First-principles data

Calculations on a Co substitutional on Al in rhombohedral perovskite LaAlO3 (Δμi = 0 for all elements, relative to the elemental phases) with HSE06 hybrid DFT (remark: not converged with the cell's size; a hybrid suits this metal reservoir poorly; not checked against measurements) yield a defect formation energy ΔHD,q (q = +2, EF = EV) of 3.80 eV.
With r2SCAN on HSE06 geometries, we obtain for the S-Cu pair (S_O–Cu_Zn) in ZnO (charge +2, spin 1/2, about C1 symmetry, nucleus: S with 1 O at 1.65 Å, 1 Cu at 2.18 Å and 2 Zn at 2.38 to 2.41 Å, part of the defect, 2.18 Å from the atom with the most spin) a ³³S quadrupolar coupling constant CQ of -43.8 MHz and a net spin within the atom's Voronoi cell of 0.212 electrons.